1. Ti$_2$Fe$_3$Zn [P$\bar{3}$m1, trigonal], (01$\bar{1}$2) surface plane: r²SCAN work function 3.5 eV
2. RbBa$_2$Pt$_8$ [Cm, monoclinic], (001) surface plane: r²SCAN surface energy 0.6 J/m2
3. Nb$_8$Si$_{11}$As$_5$ [Pmm2, orthorhombic], (001) surface plane: r²SCAN surface energy 1.1 J/m2
4. SO$_2$ [Aea2, orthorhombic]: r²SCAN net magnetic moment 0.0 μB/atom